Task: estimate the Boltzmann equation in PET-MAD, on a structure that the potential relaxed and DFT didn't result for TlP2N3F2 in Fdd2 (temperature: 300).
Answer: off-diagonal share of the lattice thermal conductivity at 300 K in an MLIP-based BTE calculation 13 %, four-phonon scattering fraction for heat-carrying phonons at 300 K (BTE, MLIP) 16 % and phonon mean free path at which the normalized cumulative κL reaches 0.5 (BTE with an MLFF, T = 300 K) 5.0 nm